Calculated properties

ZnKF3 (Pm-3m, cubic) (in the unit cell of KPdF3) was studied in HSE06, where its computed Eg^dir equals 6.909 eV. Within r2SCAN, In2ScYN4 (I-4m2, tetragonal) is found to have a computed Eg^dir of 1.696 eV. TaLaO4 (Pbca, orthorhombic) ((001)-plane biaxial strain: -1.2%) was studied in HSE06, where its computed Eg^dir equals 4.169 eV, its direction-averaged hole mass mh (harmonic mean) equals 0.944 m_e, its strain energy per atom equals 4.426 meV/atom and its mean in-plane normal stress in the tension-positive convention equals -4.284 GPa. SnCdPbSe3 (P3m1, trigonal) was studied in HSE06, where its computed Eg^dir equals 0.680 eV and its direction-averaged hole mass mh (harmonic mean) equals 0.378 m_e. C20H12F2N4O4 (C2/c) (+1.5% biaxial strain in the (100) plane) was studied in HSE06+D3(BJ), where its computed Eg^dir equals 2.525 eV. Kr (P6_3/mmc, hexagonal) (external pressure of 1.5 GPa) was studied in HSE06+D3, where its computed Eg^dir equals 8.802 eV and its direction-averaged hole mass mh (harmonic mean) equals 1.694 m_e. When Kr (solid, Fm-3m) at ambient pressure is measured, the band gap is 11.7 eV (from Wannier series limit, n=2 and 3 lines, optical exciton series). Pt2Ge2TeSe (P2_1, monoclinic) (-2% [010] uniaxial strain) was studied in evGW0@r2SCAN, where its computed Eg^dir equals 1.509 eV. Within HSE06+D3, C8H6Te2 (P2_1/c, monoclinic) (external pressure of 1.5 GPa) is found to have a computed Eg^dir of 2.453 eV and a direction-averaged hole mass mh (harmonic mean) of 0.833 m_e.